Computed values

[HSE06] BiIrS [P213]: theoretical bandgap = 1.47 eV